formula & space group & expt. & method & result \\
\hline
praseodymium gallate (PrGaO3) & Imma & PrGaO3 (perovskite, Pnma): density = 7.399 g/cm³ (from unit-cell volume) & r2SCAN & density 7.37 g/cm^3; formation energy ΔEcp relative to the most competing phases 6 meV atom⁻¹ \\
Sr2InN & Pmma & - & r2SCAN+rVV10 & density 4.64 g/cm^3; formation energy ΔEcp relative to the most competing phases 88 meV atom⁻¹; cohesive energy 3.45 eV per atom; electronic density of states at the Fermi level N(EF) 0.34 per eV per atom \\